Calculated properties

- Gd3Si5/Ge(110): r²SCAN with HSE06 band edges (remark: 4f levels left out) n-type SBH 0.59 eV, p-type SBH 0.06 eV
- film of TiN(001) on BaO-terminated cubic perovskite-structured BaZrO3(001): r²SCAN+rVV10 separation between the metal and substrate slabs 2.45 Å
- P63/mmc Ti2InN(0001) on a P41212 TeO2(100) substrate: r²SCAN+rVV10 (remark: this method failed a lab check: work of separation) work of separation 6.19 J/m2
- Mn3Ir on top of a-SiO2: r²SCAN (remark: a learned potential made the glass) metal gate effective work function 4.602 eV, Φm of the separated electrode 4.640 eV, unrelaxed work of separation 1.064 J/m2
- film of Mo(110) on FeSi-structured CoSi(001): r²SCAN+rVV10 work of separation 4.63 J/m2, work of adhesion (limited to the metal's work of cohesion) 4.63 J/m2, wetting angle θ 68 °, separation between the metal and substrate slabs 2.03 Å
- junction between BiScO3 and SrGe0.5Hf0.5O3, pseudomorphic on BiScO3(001): a dielectric-dependent hybrid with spin–orbit coupling (remark: this method failed a lab check: barrier for electrons) conduction band offset of the second layer with respect to the first layer 2.252 eV
- R-3m Ba3As2O8(0001)/Pm-3m SrZrO3(100) heterojunction: r²SCAN+rVV10 with HSE06 band edges valence band offset of the film with respect to the substrate -1.51 eV, conduction band offset of the film with respect to the substrate -0.09 eV
- Fd-3m Ca2Ta2O7(100) on a R-3m BaGeF6(10-10) substrate: r²SCAN+rVV10 work of separation 0.71 J/m2, d_min (film–substrate) 2.25 Å, interface dipole 1.17 eV
- Ibam V6Si5(011) on an Im-3m Na(110) substrate: r²SCAN+rVV10 work of separation 1.23 J/m2, d_min (film–substrate) 2.83 Å, interfacial contact potential 1.50 eV
- P213 PtAl(100) on a P2/c ZnWO4(010) substrate: r²SCAN+rVV10 d_min (film–substrate) 1.86 Å, interface dipole 0.32 eV
- Nb3Au/Ga2AsP(110): r²SCAN with HSE06 band edges (remark: this method failed its lab check) n-type SBH 0.92 eV, p-type SBH 0.88 eV
- H interstitial at the Ti5Si3(0001)/Si0.5Ge0.5(111) interface, 0.63×10¹⁴ per cm²: r²SCAN (remark: the contact is strongly strained; an idealized interface; this method failed its lab check) segregation energy from bulk Si0.5Ge0.5 -1.55 eV, segregation energy from bulk Ti5Si3 0.68 eV
- P-4m2 AlInP2(100) [zincblende (110)]/Fd-3m Si(110) heterojunction, coincidence cell 3: r²SCAN+rVV10 with HSE06 band edges (remark: not checked against measurements) valence band offset of the film with respect to the substrate -0.57 eV, conduction band offset of the film with respect to the substrate 0.50 eV
- P63mc BeO(10-10) on a Fm-3m Pt(100) substrate: r²SCAN+rVV10 (remark: an idealized interface; this method failed its lab check) inverse areal capacitance of the interface with ions held fixed -0.8 m²/F, frozen-ion interfacial contribution to the equivalent oxide thickness -0.3 Å
- crystalline IrRu on top of a-HfSiO4: r²SCAN (remark: a learned potential made the glass) Φm of the separated electrode 5.320 eV, unrelaxed work of separation 0.946 J/m2
- Pnma Ca2Sn(101) on an I4/mcm RbN3(101) substrate: r²SCAN+rVV10 work of separation 0.56 J/m2, d_min (film–substrate) 2.44 Å, interface dipole 2.34 eV
- P63/mcm Y5Ge3(0001) on a P63/mmc PdTe(0001) substrate: r²SCAN+rVV10 work of separation 3.14 J/m2, d_min (film–substrate) 2.42 Å, interfacial contact potential -2.29 eV
- Sn in place of Ga at the interface of Pt(001) on GaAs(001), 1.56×10¹⁴ per cm²: r²SCAN (remark: a lone dopant may differ; an idealized interface; this method failed its lab check on Si and Ge) substitutional impurity energy on the gallium site in the bulk region of GaAs, referenced to the principal interface site 1.42 eV, energy change on moving the impurity from the main interface site to the Ga site in the 7th atomic layer of GaAs 1.06 eV, ΔE vs. main interface site (Ga site, 3rd atomic layer of GaAs) 0.47 eV, E(Ga site, 1st atomic layer of GaAs) − E(main interface site) 0.00 eV
- Fm-3m HoAs(100) on a Pmn21 WTe2(001) substrate: r²SCAN+rVV10 work of separation 0.40 J/m2, d_min (film–substrate) 3.29 Å, interfacial contact potential -0.63 eV
- TiSi/4H-SiC(000-1): r²SCAN with HSE06 band edges (remark: this method failed its lab check) n-type SBH 1.24 eV, p-type SBH 1.89 eV
- R-3c Fe2O3(01-12) on Cmc21 Zn2PN3(100): r²SCAN+rVV10 with HSE06 band edges valence band offset of the film with respect to the substrate -0.16 eV, conduction band offset of the film with respect to the substrate -0.93 eV
- junction between Mg0.3125Hg0.6875S and Zn0.875Mg0.125Se0.5625Te0.4375, pseudomorphic on InP(001): HSE06 with spin–orbit coupling conduction band offset of the second layer with respect to the first layer 1.348 eV, valence band offset of the first layer with respect to the second layer -0.635 eV, theoretical energy gap of the first layer 1.300 eV, theoretical energy gap of the second layer 2.012 eV
- ScGe/Si(110): r²SCAN interfacial energy 0.40 J/m2
- Fm-3m DyH2(110) on F-43m YNiBi(110): r²SCAN+rVV10 with HSE06 band edges (remark: this method failed a lab check: a barrier's change between two metals on one substrate; 4f levels left out) n-type SBH 0.09 eV, p-type SBH 0.13 eV